First-principles data

formula, symmetry, method, remark, largest atomic moment [μB], magnetisation [T], size of the spin polarisation at Fermi level [%], lead of parallel spins over the best other order [meV per magnetic atom]
TcPt3, Pm-3m, DFT (r2SCAN), the magnetic order is undecided, 2.23, 0.63, 43, 0.3